First-principles data

According to DFT-r2SCAN, Ta on Hf's site in HfO2 (space group Pca21) (net spin 2 μB at charge -1 and 1 μB at charge -2) (remark: one charge is never the lowest (negative U); from an extrapolated curve; such values missed their lab check) has a relaxation energy (charge -2, from the geometry of charge -1) of 1.85 eV and a Huang Rhys factor (charge -2, from the geometry of charge -1) of 75.
At the r2SCAN-D4//ωB97X-D3(BJ) level, the gas-phase dissociative ionization e⁻ + SbCl2(NMe2) → SbCl(NMe2) + Cl⁺ + 2 e⁻ (remark: not checked against measurements) shows a thermochemical threshold energy at 0 K of 16.54 eV.
According to DFT-r2SCAN, the Σ97 (5 5 12)[1-10] symmetric tilt grain boundary in bcc W (remark: this method missed its lab check) has a grain boundary energy of 2.148 J/m² and an excess volume per area of 0.25 Å.
According to DFT-r2SCAN, an O atom (bonded to 2 In and 1 Zn; 2.56 Å from the defect) at interstitial H (charge -1; as a hydroxyl; nearest metals In at 2.5 Å, In at 2.5 Å, In at 2.8 Å, Zn at 2.8 Å and In at 3.0 Å) in a-InGaZnO4 (cooling rate 270 K/ps) (remark: not checked against measurements; a learned potential made the glass; metals trap two of the electrons, and in HSE06 such forms are almost never as stable as charge +1; without the cell's charged background, about 0.2 eV higher per unit of positive charge; with the core hole its sign may differ) has an initial-state O 1s binding-energy shift (relative to its element's mean in the defect-free film) of -1.15 eV and an initial-state O 1s binding-energy shift (relative to the same atom without the defect) of -0.33 eV.
At the RPBE//rev-vdW-DF2 level, the reaction TiF4* + SiI3* → TiF3* + SiFI3* on Si-terminated C49-TiSi2(021) (axes a < c < b) (remark: this method puts whole depositions too far uphill; the surface itself rearranges; an adsorbate has partly split) shows a reaction energy (each species adsorbed separately) of 0.13 eV.
According to ωB97M-V/SMD//B3LYP-D4 with no outer waters, the aqueous conversion of [Cu(C4H5O6)(H2O)5]⁺ (octahedral, doublet, ligand bound by 1 carboxyl O, protonated at alcohol O ×2 and carboxyl O) to [Cu(C4H5O6)(H2O)3]⁺ (octahedral, doublet, ligand bound by 1 alcohol OH and 2 carboxyl O, protonated at alcohol O, carboxyl O and coordinated alcohol O) (balanced by liquid water; ligand, in any protonation state: L-tartrate) (remark: not checked against measurements) has a standard Gibbs energy change at 25 °C of -2.1 kJ/mol.
According to r2SCAN+rVV10, wurtzite GaN containing 16.7 at.% yttrium relative to total cations ((0001) film at +2% biaxial strain, one quasi-random Ga40Y8N48 cell, lowest unconstrained path found for polarization reversal in 48 formula units) has a volume per cation site (at the transition state) of 25.31 Å³, a c/a ratio (at the transition state) of 1.555 and a calculated band gap (at the transition state) of 1.87 eV.
According to DFT-r2SCAN, the Al adatom on fcc Al(111) (ideal cut) (remark: this method missed its lab check) has a migration barrier of 0.06 eV and an activation energy of diffusion, formation plus migration of 1.02 eV.
At the DFT-PBEsol level, AlN (space group P63mc) (wurtzite structure, in biaxial tension in (10-10), equal strains in the plane, free along its normal) shows a mean in-plane true stress (at 0.8% biaxial strain) of 3.13 GPa, a mean in-plane true stress (at 2% biaxial strain) of 7.64 GPa, a mean in-plane true stress (at 4% biaxial strain) of 14.6 GPa, a mean in-plane true stress (at 6% biaxial strain) of 20.8 GPa, a mean in-plane true stress (at 8% biaxial strain) of 26.2 GPa and a mean in-plane true stress (at 10% biaxial strain) of 30.6 GPa.
According to DFT-PBEsol, the layered hexagonal polymorph of AlN (kept unbuckled) containing 4.17% calcium in its cation sublattice and 4.17% oxygen in its anion sublattice (stress-free, one quasi-random Al46Ca2N46O2 cell) (remark: not checked against measurements) has a lattice constant a of 3.321 Å and a lattice constant c of 4.195 Å.
At the ωB97M-V/SMD//B3LYP-D4 level, the fourth transition state in the aqueous cleavage of the Zr-O bond of Zr(OH)3-OZr(OH)3 (a cluster model of ZrO2) by HF2⁻ with NH4⁺ (3 further explicit waters, etchant at 1 mol/L, its parts already together, a path on which the metal first binds the new group; at this point: Zr-O breaks) shows a Zr-O Wiberg bond order (bond to the leaving group) of 0.05, an intrinsic atomic orbital charge on the central Zr of 1.84 e and an intrinsic atomic orbital charge on the leaving O of -0.85 e.
At the r2SCAN+rVV10 level, an MFM capacitor at 0 V (ferroelectric: Pca21 Hf0.5Zr0.5O2 (001), both electrodes: Ta (001)) (8 cation planes thick, ordered alloy, bcc Ta strained to fit the film, abrupt single-domain model, polarization counted from cubic fluorite) (remark: not checked against measurements) shows an out-of-plane zero-field polarization of the structure in the film's middle (counted from cubic fluorite) of 51.9 μC/cm², an electric displacement field in the film's middle of 51.0 μC/cm², an out-of-plane strain in the film's middle (relative to the bulk at the same in-plane lattice) of 0.1 % and a mean out-of-plane polar cation-anion offset in the bulk of 0.29 Å.
At the r2SCAN+rVV10 level, 2H-phase WS2 (P63/mmc) with 6.25% substitution of As for S (dopant density 2.3×10²¹ cm⁻³) (bulk layered crystal, periodic array of neutral dopants, at the undoped r2SCAN+rVV10 lattice) (remark: not checked against measurements) shows a mean linear lattice strain if the cell were freed of -0.005 %, a lattice strain along c if the cell were freed of -0.972 %, a lattice strain perpendicular to c if the cell were freed of 0.479 %, a linear lattice strain per dopant density of -0.02 Å³ and a calculated change in the band gap from the dopants' lattice strain alone of -0.057 eV.
At the transition-state theory on HSE06-D3(BJ)//r2SCAN+rVV10 with a ωB97M-V cluster correction level, the reaction Br* + H* → HBr(g) (recombinative desorption) at two bonded surface atoms (Ge-Br and Ge-H) on Ge(110) surface with all other surface sites capped by H (1.36 nm² cell) (remark: r2SCAN+rVV10 missed its lab check on barriers; the products lie above the transition state) shows a log10 of the rate constant of crossing the barrier in s⁻¹ (300 °C) of -5.3, a log10 of the rate constant of crossing the barrier in s⁻¹ (400 °C) of -2.5 and a log10 of the rate constant of crossing the barrier in s⁻¹ (500 °C) of -0.5.
At the DFT-HSE06 level, an O vacancy (charge +1; the missing O was bonded to 1 In and 2 Zn; nearest metals Zn at 1.8 Å, In at 1.8 Å, Zn at 1.9 Å, Ga at 3.5 Å and Ga at 3.7 Å) in amorphous In-Ga-Zn oxide (In:Ga:Zn = 1:2:1) (remark: not checked against measurements; a learned potential made the glass) shows an energy relative to the mean of the two neighbouring charge states (positive if this form is never stable) of 0.25 eV.
According to DFT-PBEsol, randomly placed interstitial O atoms in Al3Sc (space group Pm-3m) (12.0 per 100 lattice sites) has a density of 3.06 g/cm³ and a volume change from the perfect crystal with as many sites (uncertain by 0.5 points or more) of 7.1 %.